Calculated properties

crystal	symmetry	system	functional	remark	A_iso(¹⁷⁷Hf) [MHz]	¹⁷⁷Hf anisotropic hyperfine parameter b (A∥ = a + 2b) [MHz]
monoclinic hafnia	-	nitrogen replacing oxygen adjacent to yttrium replacing hafnium (N_O–Y_Hf), charge -1, spin 1/2, on the O site with 4 Hf at a mean 2.20 Å, about C1 symmetry, nucleus: Hf with 6 O at 2.04 to 2.30 Å and 1 N at 2.15 Å, 2.15 Å from the atom with the most spin	PBEsol on HSE06 geometries	this charge is never the stable one; the isotropic part lacks core polarization	-14.8	0.82
zircon-type hafnium silicate	-	phosphorus replacing silicon adjacent to a vacancy on the hafnium sublattice (P_Si–V_Hf), charge 0, spin 1/2, about C1 symmetry, nucleus: Hf with 8 O at 2.10 to 2.27 Å, 4.55 Å from the atom with the most spin	DD-PBE0 on HSE06 geometries	this charge is never the stable one; the isotropic part lacks core polarization	-1.41	-0.05
HfZrO4	Pc	Sr on Hf's site next to W on Hf's site, polar orthorhombic phase, Hf and Zr in alternate (001) planes, charge +1, spin 1/2, about C1 symmetry, nucleus: Hf with 7 O at 2.03 to 2.27 Å, 2.08 Å from the atom with the most spin	DD-PBE0 on HSE06 geometries	this charge is never the stable one; the isotropic part lacks core polarization	-24.4	-0.80
α-quartz silica	P3₂21, trigonal	hafnium replacing silicon adjacent to an interstitial copper atom (Hf_Si–Cuᵢ), charge 0, spin 1/2, about C1 symmetry, nucleus: Hf with 4 O at 1.93 to 1.98 Å and 1 Cu at 2.61 Å, part of the defect, 2.61 Å from the atom with the most spin	PBEsol on HSE06 geometries	hardly checked against measurements for such a metal; this charge is never the stable one; the isotropic part lacks core polarization	217	9.42
α-quartz GeO2	P3121	Al on Ge's site next to Hf on Ge's site, charge 0, spin 1/2, about C1 symmetry, nucleus: Hf with 4 O at 1.91 to 2.03 Å, part of the defect, 2.03 Å from the atom with the most spin	DD-PBE0 on HSE06 geometries	HSE06, which gave the structure, may spread the hole too far; the isotropic part lacks core polarization	-25.6	4.47
α-aluminum oxide	-	fluorine replacing oxygen adjacent to hafnium replacing aluminum (F_O–Hf_Al), charge +1, spin 1/2, about C1 symmetry, nucleus: Hf with 5 O at 1.99 to 2.12 Å and 1 F at 2.10 Å, part of the defect and with the most spin	r2SCAN on HSE06 geometries	hardly checked against measurements for such a metal; the orbital term is left out, and may be large; the isotropic part lacks core polarization	21.6	-12.9